Simulation summary

[DD-RSH-CAM] Ga2Y2BN5 (Imm2): calculated minimum direct band gap = 2.203 eV
[rVV10] Cu2TeF6 (R-3): calculated minimum direct band gap = 0.330 eV
[r2SCAN] KNaMg2Ge4O10F2 (C2/m), lattice parameters set to KNaMg2Si4O10F2 values: calculated minimum direct band gap = 4.520 eV
[TPSSh] Ba4SbICl4 (Cm): calculated minimum direct band gap = 2.289 eV
[GW (G₀W₀@LDA)] In2S3 (R-3c), +3% shear strain between [0001] and [1-100]: calculated minimum direct band gap = 1.405 eV; vs expt.: unstrained In2S3 (β, tetragonal, spinel type, I41/amd): smallest direct gap = 2.03 eV
[HSE06] ordered AlP0.6Sb0.4 (R3m), -4.5% (10-10) biaxial strain (remark: doubtful: the gap is so narrow that the bands may be crossed or inverted): calculated minimum direct band gap = 0.679 eV
[HSE06] LiTlRuH6 (P312): calculated minimum direct band gap = 2.107 eV
[LDA] PbCdSe2 (P3m1): calculated minimum direct band gap = 0.997 eV